Computed values

compound  space group  system  method  remark  result
PtNi2(010) surface  #63  11.0 Å thick film  optB88-vdW  doubtful  spin polarization near E_F -63.97 %
Fe2TlS3  Cmcm  -  DFT (r2SCAN)  -  electronic density of states near the Fermi level (within about 0.4 eV) 0.589 states/eV per atom
Bi2Se2Te  #160  sheet, 1 layer thick  TASK  -  electron band mass 0.16 m_e
Hf2SnGeO8  I-4m2  -  MACE-MPA-0+D3(BJ) (machine-learned potential)  -  volume per atom 12.5 A^3/atom
Cs2AgNbS4(010) surface  #70  10.6 Å thick film  DFT (LDA)  doubtful: it includes the strain energy of another functional's geometry  surface formation energy 0.27 J/m²
Ca8As5S  #82  substitutional Sb impurity at the As site (Sb_As) (site 2 of 2), 1 out of 10  SOGGA11  -  electronic density of states near the Fermi level (within about 0.4 eV) 0.467 states/eV per atom
Pt2Ag3  #166  -  EAM (force field)  -  minimum optical phonon frequency ω_min at the Γ point (imaginary modes negative) 37.68 cm^-1
TiPtSe3Te  P3m1  neutral Se-on-Te antisite, 24-atom cell  PBEsol+DMFT  -  largest long-lived d-shell local moment in the paramagnetic state 0.168 μ_B; largest instantaneous d-electron local moment 1.468 μ_B